compound  symmetry  case  theory  density of states at the Fermi level [states/eV per atom]  mean Fermi velocity [10⁵ m/s]  energy relative to the unstrained cell [meV/atom]  uniaxial stress, positive in tension [GPa]
NbZrCN  P4/mmm  -1.5% uniaxial strain along [100]  LDA  0.347  7.940  3.609  -6.808